Calculated properties

compound & system & theory & remark & ⁶⁷Zn quadrupole coupling C_Q (eQV_zz/h) [MHz] \\
\hline
underdense amorphous InGaZnO4 of density 5.24 g/cm³ & Zn atom (bonded to 4 O at 1.91 to 2.04 Å), non-defective cell, melt-quench realization 5 & HSE06 on r2SCAN geometries & such values missed their lab check; a learned potential made the glass & 25.4 \\